crystal & case & functional & remark & result \\
\hline
isolated neutral N–Mn atom pair & lowest electronic state found, head-on collision, by centre-of-mass energy & scalar-relativistic Hartree-Fock & not checked against measurements & minimum approach distance at an energy of 10 eV 1.202 Å; minimum approach distance at an energy of 30 eV 0.940 Å; minimum approach distance at an energy of 100 eV 0.718 Å; minimum approach distance at an energy of 300 eV 0.542 Å; minimum approach distance at an energy of 1000 eV 0.3537 Å; minimum approach distance at an energy of 3000 eV 0.2191 Å \\
isolated neutral Na–Se atom pair & lowest electronic state found, head-on collision, by centre-of-mass energy & scalar-relativistic CCSD(T) & not checked against measurements & minimum approach distance at an energy of 1 eV 1.846 Å; minimum approach distance at an energy of 3 eV 1.712 Å; minimum approach distance at an energy of 10 eV 1.463 Å; minimum approach distance at an energy of 30 eV 1.170 Å; minimum approach distance at an energy of 100 eV 0.890 Å; minimum approach distance at an energy of 300 eV 0.676 Å \\
neutral Ta atom interacting with a second neutral Ta atom in vacuum & lowest electronic state found, head-on collision, by centre-of-mass energy & scalar-relativistic LDA & not checked against measurements; lacks spin-orbit coupling, which matters here & minimum approach distance at an energy of 1 eV 1.681 Å; minimum approach distance at an energy of 3 eV 1.640 Å; minimum approach distance at an energy of 10 eV 1.537 Å; minimum approach distance at an energy of 30 eV 1.385 Å; minimum approach distance at an energy of 100 eV 1.174 Å \\
isolated neutral Sn–Lu atom pair & lowest electronic state found, head-on collision, by centre-of-mass energy & scalar-relativistic PBE0 & not checked against measurements & minimum approach distance at an energy of 1000 eV 0.731 Å; minimum approach distance at an energy of 3000 eV 0.538 Å \\
isolated neutral Fe–Hg atom pair & lowest electronic state found, head-on collision, by centre-of-mass energy & scalar-relativistic MP2 & not checked against measurements; less sure, as one determinant describes the pair poorly & minimum approach distance at an energy of 1 eV 2.251 Å; minimum approach distance at an energy of 3 eV 1.982 Å; minimum approach distance at an energy of 10 eV 1.695 Å; minimum approach distance at an energy of 30 eV 1.429 Å; minimum approach distance at an energy of 100 eV 1.127 Å \\
isolated neutral Co–La atom pair & lowest electronic state found, head-on collision, by centre-of-mass energy & scalar-relativistic LDA & not checked against measurements & minimum approach distance at an energy of 1000 eV 0.627 Å; minimum approach distance at an energy of 3000 eV 0.4512 Å \\
isolated neutral Nb–Pt atom pair & lowest electronic state found, head-on collision, by centre-of-mass energy & scalar-relativistic MP2 & not checked against measurements; lacks spin-orbit coupling, which matters here; far from CCSD(T), as second order isn't enough & minimum approach distance at an energy of 1 eV 1.697 Å; minimum approach distance at an energy of 3 eV 1.658 Å; minimum approach distance at an energy of 10 eV 1.557 Å \\
isolated neutral As–Br atom pair & lowest electronic state found, head-on collision, by centre-of-mass energy & scalar-relativistic ωB97M-V & not checked against measurements & minimum approach distance at an energy of 1000 eV 0.609 Å; minimum approach distance at an energy of 3000 eV 0.4232 Å \\
isolated neutral Be–Te atom pair & lowest electronic state found, head-on collision, by centre-of-mass energy & scalar-relativistic ωB97M-V & not checked against measurements & minimum approach distance at an energy of 1000 eV 0.3747 Å; minimum approach distance at an energy of 3000 eV 0.2334 Å \\
isolated neutral Fe–Tc atom pair & lowest electronic state found, head-on collision, by centre-of-mass energy & scalar-relativistic CCSD(T) & not checked against measurements; less sure, as one determinant describes the pair poorly & minimum approach distance at an energy of 1 eV 1.687 Å; minimum approach distance at an energy of 3 eV 1.561 Å \\
isolated neutral Rb–In atom pair & lowest electronic state found, head-on collision, by centre-of-mass energy & scalar-relativistic r2SCAN & not checked against measurements & minimum approach distance at an energy of 1000 eV 0.682 Å; minimum approach distance at an energy of 3000 eV 0.4797 Å \\
isolated neutral K–Cr atom pair & lowest electronic state found, head-on collision, by centre-of-mass energy & scalar-relativistic PBE0 & not checked against measurements & minimum approach distance at an energy of 1000 eV 0.4834 Å; minimum approach distance at an energy of 3000 eV 0.323 Å \\
isolated neutral Sc–Xe atom pair & lowest electronic state found, head-on collision, by centre-of-mass energy & scalar-relativistic PBE0 & not checked against measurements & minimum approach distance at an energy of 1000 eV 0.613 Å; minimum approach distance at an energy of 3000 eV 0.4246 Å \\
an isolated pair of neutral Cr and Ta atoms & lowest electronic state found, head-on collision, by centre-of-mass energy & scalar-relativistic LDA & not checked against measurements & minimum approach distance at an energy of 300 eV 0.830 Å; minimum approach distance at an energy of 1000 eV 0.625 Å; minimum approach distance at an energy of 3000 eV 0.4515 Å \\
an isolated pair of neutral Zr and Pt atoms & lowest electronic state found, head-on collision, by centre-of-mass energy & scalar-relativistic LDA & not checked against measurements & minimum approach distance at an energy of 300 eV 0.951 Å; minimum approach distance at an energy of 1000 eV 0.719 Å; minimum approach distance at an energy of 3000 eV 0.526 Å \\
isolated neutral Zn–Ge atom pair & lowest electronic state found, head-on collision, by centre-of-mass energy & scalar-relativistic Hartree-Fock & not checked against measurements & minimum approach distance at an energy of 1 eV 2.017 Å; minimum approach distance at an energy of 3 eV 1.817 Å; minimum approach distance at an energy of 10 eV 1.540 Å; minimum approach distance at an energy of 30 eV 1.272 Å; minimum approach distance at an energy of 100 eV 1.006 Å; minimum approach distance at an energy of 300 eV 0.796 Å \\